Simulation summary

At the DFT (r2SCAN) level, Be on C's site in 4H-SiC (P63mc) (4H polytype, charge +4, on the C site with 4 Si at 1.89 Å) shows a 2-atom average of the C net atomic charge (Bader) at 3.9 Å from the defect center of -2.70 e.